First-principles data

Calculations on fluorite hafnium oxide with PBEsol yield a crystal density of 10.88 g cm⁻³, an average nearest-neighbor distance ⟨d$_{NN}$⟩ of 2.185 angstrom, an a of 5.047 angstrom and an average of the 8 shortest interatomic distances from the Hf site of 2.185 angstrom. In the lab, it shows a density of 10.43 g/cm³ (cubic) and a = 5.08 Å (cubic fluorite).
Calculations on lanthanum yttrium oxide (LaYO$_3$) [C2/m] ((001) plane strained biaxially by -3%) with PBEsol yield a m$_e$* of 1.28 m₀.
Calculations on W2NiCuAl4 [P4/mmm] (+1.6% biaxial strain in the (001) plane, other dimensions held) with PBEsol yield an average nearest-neighbor distance ⟨d$_{NN}$⟩ of 2.706 angstrom, a shortest center-to-vertex distance in the Ni coordination polyhedron of 2.696 angstrom and a maximum first-shell bond length around nickel of 2.735 angstrom.
Calculations on InGaSeTe [R3m] (-3% biaxial strain in the (0001) plane) with LDA yield an elastic strain energy of 13.68 meV/atom and a mean in-plane stress (negative in compression) of -2.662 GPa.
With PBEsol, we obtain for Ga$_{12}$Zr [Fm$\bar{3}$m] a crystal density of 5.403 g cm⁻³, an average nearest-neighbor distance ⟨d$_{NN}$⟩ of 2.454 angstrom, an a of 10.45 angstrom and an average of the 5 shortest interatomic distances from the Ga site of 2.488 angstrom.
Calculations on VBi$_2$PO$_8$ [I$\bar{4}$] with PET-OMAD-S (machine-learned potential) yield an elastic stiffness c44 of 40.82 GPa, a Poisson's ratio ν$_H$ in the Hill approximation of 0.357, a polycrystalline longitudinal elastic wave velocity v$_l$ of 5.213 km/s, a transverse elastic wave velocity in the polycrystal of 2.457 km/s and an elastic-constant Debye temperature T$_D$ of 358.0 K.
With PBEsol, we obtain for ZnMgO$_2$ [P3m1] ((0001) plane strained biaxially by +1%) an average volume per atom of 11.9 Å³/atom.
Calculations on GeSi5N8 [Pm] (-1.6% biaxial strain in the (010) plane) with LDA yield an a of 7.517 angstrom, a unit-cell parameter b of 2.947 angstrom, a cell length c of 7.540 angstrom, a crystal density of 3.724 g cm⁻³, an average nearest-neighbor distance ⟨d$_{NN}$⟩ of 1.717 angstrom and a shortest center-to-vertex distance in the N coordination polyhedron of 1.698 angstrom.
Calculations on Bi$_3$TeSe$_2$ [P$\bar{3}$m1] with GFN1-xTB (tight binding) (remark: without LO-TO splitting) yield a highest Γ-point phonon frequency of 206 cm-1.
With GW (G0W0@PBEsol), we obtain for AlInGa2S6 [R3] (+3% uniaxial strain along [11-20]) a computed electronic band gap of 1.82 eV.
Calculations on WO3 [Pm-3m] (-4.5% uniaxial strain along [001], other dimensions held) with vdW-DF-cx yield a computed electronic band gap of 0.36 eV. When unstrained WO3 (monoclinic I (γ-WO3), P21/c) is measured, the band gap is 2.71 eV (powder, quasi-cubic crystals, mixed {002}, {200}, {020} facets).
With RPBE, we obtain for Ag$_5$Ge$_2$ [R$\bar{3}$m] ((10$\bar{1}$0) plane strained biaxially by +1%) an electronic density of states near the Fermi level (within about 0.2 eV) of 0.316 states/eV per atom.
With LDA, we obtain for Sb$_2$Se$_2$Te [R$\bar{3}$m] ((0001) plane strained biaxially by +3%) a frequency of the lowest Γ-point optical mode (negative values denote imaginary frequencies) of 61.95 cm-1.
With PBE, we obtain for hafnium titanate (HfTiO$_4$) [C2/m] an a of 10.91 angstrom, a unit-cell parameter b of 3.914 angstrom, a cell length c of 7.812 angstrom, a crystal density of 6.192 g cm⁻³, an average nearest-neighbor distance ⟨d$_{NN}$⟩ of 1.979 angstrom and an interaxial angle β in the conventional cell of 111.0 degrees. In experiments on HfTiO4 (Pbcn), the density is 7.21 g/cm³.
With WC, we obtain for CoPd [P$\bar{6}$m2] a net spin moment of 1.14 μB per atom. When CoPd (phase not stated) is measured, the saturation moment per atom is 1.16 μB.
With EAM (force field), we obtain for AlCuAgPt [Pmmm] (+1% [010] uniaxial strain) (remark: doubtful: it relaxed to a cell whose proportions differ from the given one's by over 8%) an elastic strain energy of 0.433 meV/atom and a uniaxial stress (tension positive) of 0.954 GPa.
Calculations on Ge [Ia-3] with PBE yield an electronic density of states near the Fermi level (within about 0.2 eV) of 0.204 states/eV per atom.
Calculations on Ga$_2$PdLi [Fm$\bar{3}$m] ((001) plane strained biaxially by +0.8%) with PBEsol (remark: without LO-TO splitting) yield a highest Γ-point phonon frequency of 367 cm-1.
With PBEsol, we obtain for Cu$_2$NiCo$_2$ [Imm2] a heat of formation of 0.12 eV per atom.
With r2SCAN, we obtain for AlGa$_2$InO$_6$ [Cm] (+2% [010] uniaxial strain) (remark: doubtful) an orientationally averaged effective hole mass (harmonic average) of 2.949 m₀.
Calculations on WNbS$_4$ [Cm] with rev-vdW-DF2 yield an electronic density of states near the Fermi level (within about 0.2 eV) of 0.458 states/eV per atom.
Calculations on Tl$_3$In$_3$LuMg [P$\bar{4}$m2] with PBEsol yield an average volume per atom of 24.7 Å³/atom.
Calculations on SnTlKF$_6$ [P3m1] with PBEsol yield a heat of formation of -2.51 eV per atom.
With PET-OMat-S (machine-learned potential), we obtain for Ta$_3$Mn$_3$YGe$_6$ [P6mm] a heat of formation of -0.28 eV per atom.
With PBE, we obtain for AlLuYN$_3$ [Imm2] (pressure: 4 GPa) an average volume per atom of 12.2 Å³/atom.
Calculations on Sn$_6$NiCo$_2$ [P$\bar{3}$m1] with LDA yield an average volume per atom of 18.8 Å³/atom.
Calculations on AlGa$_3$N$_4$ [P$\bar{4}$m2] with PET-OMAD-S (machine-learned potential) yield an average volume per atom of 11.2 Å³/atom.
Calculations on RuOS [Pmn2$_1$] ((001) plane strained biaxially by +1.6%) with r2SCAN yield a computed direct band gap of 1.793 eV.
With SevenNet-l3i5 (machine-learned potential), we obtain for MoTiCN [R3m] an elastic stiffness c11 of 482.5 GPa, an elastic stiffness c12 of 379.6 GPa, an elastic stiffness c13 of 293.6 GPa, an elastic stiffness c33 of 545.0 GPa and an elastic stiffness c44 of -58.07 GPa.
Calculations on α-stannous pyrophosphate ((001) plane strained biaxially by +3%) with PBEsol yield an a of 5.360 angstrom, a unit-cell parameter b of 9.999 angstrom, a cell length c of 7.281 angstrom, a crystal density of 3.883 g cm⁻³, an average nearest-neighbor distance ⟨d$_{NN}$⟩ of 1.648 angstrom and a shortest center-to-vertex distance in the Sn coordination polyhedron of 2.150 angstrom. As measured, unstrained Sn2P2O7 (phase not stated) has a density of 4.009 g/cm³ (amorphous powder).
With PET-OMat-S (machine-learned potential), we obtain for W$_2$TaMo [Cmm2] a frequency of the lowest Γ-point optical mode (negative values denote imaginary frequencies) of 88.62 cm-1.
Calculations on AgNiCu$_2$ [R3m] with PBE yield an electronic density of states near the Fermi level (within about 0.2 eV) of 0.537 states/eV per atom and a ⟨v$_F$⟩ of 5.380 10⁵ m/s.